Calculated properties

[DFT-PBEsol] tetragonal Hf2CaSrO6 in P4/mmm, tetragonal (remark: without LO-TO splitting): maximum zone-center phonon frequency (no LO-TO splitting) = 821 cm^-1
[DFT-PBE] tetragonal silver indium diselenide (AgInSe2) in P4/mmm, tetragonal, lattice parameters set to AgBiSe2 values: density of states N(E) averaged over approximately EF ± 0.2 eV = 0.494 states/eV per atom
[DFT-PBEsol] orthorhombic Ga8AuSb in C222, orthorhombic (remark: doubtful: it includes the strain energy of another functional's geometry): enthalpy of formation = 0.0 eV atom⁻¹
[hybrid DFT (HSE06)] Ga5AlSb6 in P3m1: calculated Eg = 0.9 eV